Computed values

Task: estimate the r²SCAN+rVV10 result for one Ti atom on free-standing monolayer 1H-WSe2 with two neighbouring Se vacancies in the upper face (remark: this method missed its lab check; the top is a crossing of two electronic states).
Answer: E<sub>TS</sub> (through-sheet penetration, free atom = 0) -1.54 eV, formation energy of the pass-through transition state, referenced to bulk Ti 3.34 eV and transition-state energy for passing through the sheet, relative to an adatom on the pristine sheet 0.01 eV

Task: estimate the DD-RSH-CAM result for a Ru interstitial defect in B-tantalum pentoxide (remark: a lower state may be missing; this method missed its lab check on levels).
Answer: emission FWHM at 300 K for hole capture in charge state +2 0.68 eV

Q: What does DD-PBE0 + transition-state theory with r²SCAN prefactors give for H_i in a-In-Zn-O (In:Zn = 1:1) (mean value over samples) (remark: a learned potential made the glass; the activation energy is too high, to judge by measurements)?
A: The log D (base 10, D in cm²/s) for the +1 charge state at 100 °C is -17.3, the log D (base 10, D in cm²/s) for the +1 charge state at 200 °C is -14.0, the log D (base 10, D in cm²/s) for the +1 charge state at 300 °C is -11.9 and the log D (base 10, D in cm²/s) for the +1 charge state at 400 °C is -10.4.

Q: What does r²SCAN+rVV10 give for wurtzite GaN containing 16.7 at.% neodymium relative to total cations (zero stress, single Ga<sub>40</sub>Nd<sub>8</sub>N<sub>48</sub> SQS, lowest-energy unconstrained switching path found, 48 f.u. reversed) (remark: 4f levels left out)?
A: The cell volume per cation at the saddle point is 25.68 Å3, the c/a ratio at the saddle point is 1.638 and the computed E<sub>g</sub> (at the transition state) is 1.79 eV.

Task: estimate the HSE06 hybrid DFT result for P on In's site in zinc-blende InAs (F-43m) (charge +2).
Answer: on-site IFC of P (isotropic) 10.8 eV/Å²

Task: estimate the r²SCAN-D4//ωB97X-D3(BJ) result for the dissociation of an isolated CoFCl molecule into CoF and Cl⁻ upon capture of a free electron (remark: not checked against measurements; a ground state's spin is unsure).
Answer: thermochemical reaction threshold ΔE(0 K) 0.76 eV

Q: What does RPBE//r²SCAN+rVV10 give for the reaction AsH3(g) → AsH2* + H* (dissociative adsorption) at the two atoms of one dimer (bare Si and bare Si) on clean 2×1-reconstructed Si(001) surface with one Sb atom at the nearest like surface site to which the reaction site is not bonded (2.36 nm² slab cell) (remark: not checked against measurements)?
A: The E<sub>ads</sub> of the unreacted molecule (negative = bound) is -0.36 eV and the ΔE<sub>rxn</sub> from the separated reactants to the product is -1.91 eV.

Q: What does r²SCAN+rVV10 give for the reaction Ru(dmbd)(CO)3 → Ru(dmbd)(CO)2* + CO (Ru(dmbd)(CO)3 = tricarbonyl(2,3-dimethylbutadiene)ruthenium) on Co native oxide surface model: wurtzite CoO(0001), 5.7 OH/nm², all bridging (lateral cell area: 1.40 nm²)?
A: The q<sub>B</sub>(reacting O, TS) from Bader charge analysis is -1.22 e, the q<sub>B</sub>(reacting Ru, TS) from Bader charge analysis is 0.88 e and the q<sub>B</sub>(reacting C, TS) from Bader charge analysis is 0.83 e.

Task: estimate the optB88-vdW//PBE0-D3(BJ) result for the gas-phase reaction CF4 → CF3 + F.
Answer: ΔH_298K of reaction 534.8 kJ/mol

Task: estimate the transition-state theory with Eckart tunneling on ωB97M-V//ωB97X-D3(BJ) result for the abstraction reaction SiH<sub>2</sub>Cl<sub>2</sub> + CF<sub>3</sub> → SiHCl<sub>2</sub> + CHF<sub>3</sub> in the gas phase.
Answer: log10 of the per-collision reaction probability at 100 °C in the high-pressure limit -6.3, log10 of the per-collision reaction probability at 200 °C in the high-pressure limit -5.8, log10 of the per-collision reaction probability at 300 °C in the high-pressure limit -5.5 and log10 of the per-collision reaction probability at 400 °C in the high-pressure limit -5.2

Q: What does ωB97M-V/C-PCM//B3LYP-D4 give for the aqueous cleavage of the Si-N bond of Si(CH3)(NH2)2-NHSiH3 (a cluster model of SiCN) by water (helped by H3PO4) (3 further explicit waters, etchant at 1 mol/L, associative path) (remark: this method missed its lab check)?
A: The G<sub>rel</sub> of the reactant complex (RC) at 25 °C, with the infinitely separated reactants set to zero is -5.6 kJ/mol, the ΔG<sub>TS1</sub> relative to the sum of the isolated reactants (Si–O bond making, T = 25 °C) is 37.8 kJ/mol, the ΔG for forming the first intermediate, an adduct, from the separate reactants at 25 °C is 9.8 kJ/mol, the ΔG(TS2, 2 H transfers) vs. separated reactants at 25 °C is 22.5 kJ/mol, the G(INT2, adduct) − G(separated reactants) at 25 °C is -33.1 kJ/mol and the G<sub>rel</sub> of the 3rd TS (H transfer, T = 25 °C, zero at separated reactants) is 5.2 kJ/mol.

Task: estimate the ωB97X-D3(BJ) result for gaseous GaMeBr (name: bromo(methyl)gallium).
Answer: ZPE 0.985 eV, smallest harmonic wavenumber 81 cm⁻¹ and harmonic wavenumber of the highest-frequency mode 3185 cm⁻¹